Computed values

* amorphous multicomponent oxide with In, Ga and Zn cations in a mole ratio of 3:2:1, In atom (neighbours O at 2.08, 2.11, 2.13 and 2.18 Å; H at 1.84 Å; nearest metal Zn at 3.27 Å; 1.84 Å from the defect) at an O vacancy holding one H (charge -1; as H on metal; the missing O was bonded to 4 In; nearest metals In at 1.9 Å, In at 2.1 Å, In at 2.4 Å, In at 2.9 Å and Ga at 3.5 Å): LAK on r²SCAN geometries (remark: such values missed their lab check, which had only other elements; a learned potential made the glass; it may ionize in a larger cell; metals trap two of the electrons, and in HSE06 such forms are almost never as stable as charge +1) ¹¹⁵In NQCC (C_Q) -53 MHz, EFG tensor asymmetry 0.49
* amorphous In-Ga-Zn oxide (In:Ga:Zn = 10:1:1), In atom (bonded to 6 O at 2.14 to 2.25 Å), defect-free, quenched sample 5: HSE06 on r²SCAN geometries (remark: such values missed their lab check, which had only other elements; a learned potential made the glass) ¹¹⁵In NQCC (C_Q) 77 MHz
* amorphous In-Zn mixed oxide with a molar In-to-Zn ratio of 2:1, In atom (neighbours O at 2.05, 2.05, 2.13, 2.13 and 2.48 Å; nearest metal Zn at 3.21 Å; 3.12 Å from the defect) at interstitial H (charge +1; as a hydroxyl; nearest metals Zn at 2.3 Å, Zn at 2.4 Å, In at 2.7 Å, Zn at 2.9 Å and In at 2.9 Å): LAK on r²SCAN geometries (remark: such values missed their lab check, which had only other elements; a learned potential made the glass) ¹¹⁵In NQCC (C_Q) 203 MHz, EFG tensor asymmetry 0.78
* amorphous In-Ga mixed oxide with a molar In-to-Ga ratio of 3:1, In atom (bonded to 6 O; 2.80 Å from the defect) at interstitial H (charge -1; as a hydroxyl; nearest metals Ga at 2.3 Å, Ga at 2.4 Å, In at 2.8 Å, In at 3.0 Å and In at 3.1 Å): DFT (r2SCAN) (remark: such values missed their lab check, which had only other elements; a learned potential made the glass; it may ionize in a larger cell; metals trap two of the electrons, and in HSE06 such forms are almost never as stable as charge +1) ¹¹⁵In NQCC (C_Q) -163 MHz, EFG tensor asymmetry 0.27
* amorphous In-Ga-Zn oxide (In:Ga:Zn = 5:1:6), In atom (bonded to 5 O; 3.58 Å from the defect) at two interstitial H from a split H2 (charge 0; as one H on metal and a hydroxyl; the metals nearest to either H are Zn at 1.7 Å, Zn at 1.8 Å, In at 2.7 Å, Zn at 2.7 Å and Zn at 2.7 Å): LAK on r²SCAN geometries (remark: such values missed their lab check, which had only other elements; a learned potential made the glass) ¹¹⁵In NQCC (C_Q) -126 MHz
* amorphous In-Zn mixed oxide with a molar In-to-Zn ratio of 1:2, In atom (bonded to 6 O; 2.23 Å from the defect) at an O vacancy with two H 4.3 Å away (charge 0; as two H on metals; the missing O was bonded to 4 In; the metals nearest to the vacant site are In at 2.2 Å, In at 2.7 Å, In at 2.7 Å, In at 2.9 Å and Zn at 3.0 Å): LAK on r²SCAN geometries (remark: such values missed their lab check, which had only other elements; a learned potential made the glass; includes a lasting rearrangement of the glass) ¹¹⁵In NQCC (C_Q) -145 MHz
* amorphous In-Ga oxide (In:Ga = 1:5), In atom (bonded to 6 O at 2.10 to 2.43 Å), defect-free, quenched sample 7: DFT (r2SCAN) (remark: such values missed their lab check, which had only other elements; a learned potential made the glass) ¹¹⁵In NQCC (C_Q) 211 MHz, EFG tensor asymmetry 0.63
* amorphous In-Zn mixed oxide with a molar In-to-Zn ratio of 1:5, In atom (bonded to 5 O at 2.09 to 2.18 Å), pristine, quenched model 5: DFT (r2SCAN) (remark: such values missed their lab check, which had only other elements; a learned potential made the glass) ¹¹⁵In NQCC (C_Q) 199 MHz, EFG tensor asymmetry 0.65
* amorphous In-Zn oxide (In:Zn = 5:1), In atom (bonded to 5 O; 3.36 Å from the defect) at interstitial H (charge -1; as a hydroxyl; nearest metals In at 2.6 Å, In at 3.0 Å, In at 3.0 Å, In at 3.3 Å and In at 3.3 Å): DFT (r2SCAN) (remark: such values missed their lab check, which had only other elements; a learned potential made the glass; the structure isn't a minimum in HSE06; it may ionize in a larger cell; metals trap two of the electrons, and in HSE06 such forms are almost never as stable as charge +1; includes a lasting rearrangement of the glass; the sign means little, as η is near 1) ¹¹⁵In NQCC (C_Q) 228 MHz, EFG tensor asymmetry 0.98
* amorphous In-Ga oxide (In:Ga = 2:1), In atom (neighbours O at 2.04, 2.05, 2.10, 2.16 and 2.35 Å; nearest metal In at 3.07 Å; 2.32 Å from the defect) at interstitial H (charge +1; as a hydroxyl; nearest metals In at 2.3 Å, Ga at 2.4 Å, Ga at 2.7 Å, In at 3.0 Å and In at 3.2 Å): HSE06 on r²SCAN geometries (remark: such values missed their lab check, which had only other elements; a learned potential made the glass) ¹¹⁵In NQCC (C_Q) -262 MHz, EFG tensor asymmetry 0.81
* amorphous multicomponent oxide with In, Ga and Zn cations in a mole ratio of 2:3:1, In atom (bonded to 5 O; 3.16 Å from the defect) at an O vacancy holding one H (charge +1; as H on metal; the missing O was bonded to 1 In, 1 Ga and 1 Zn; nearest metals In at 1.7 Å, Zn at 2.1 Å, Ga at 2.4 Å, In at 3.2 Å and In at 3.4 Å): DFT (r2SCAN) (remark: such values missed their lab check, which had only other elements; a learned potential made the glass; includes a lasting rearrangement of the glass; the sign means little, as η is near 1) ¹¹⁵In NQCC (C_Q) -141 MHz, EFG tensor asymmetry 0.93
* amorphous multicomponent oxide with In, Ga and Zn cations in a mole ratio of 3:1:2, In atom (bonded to 6 O; 3.12 Å from the defect) at an O vacancy with one H 3.6 Å away (charge -1; as H on metal; the missing O was bonded to 3 In and 1 Ga; the metals nearest to the vacant site are Zn at 1.5 Å, Ga at 1.6 Å, In at 2.5 Å, Zn at 2.8 Å and Zn at 3.5 Å): LAK on r²SCAN geometries (remark: such values missed their lab check, which had only other elements; a learned potential made the glass; it may ionize in a larger cell; metals trap two of the electrons, and in HSE06 such forms are almost never as stable as charge +1) ¹¹⁵In NQCC (C_Q) 125 MHz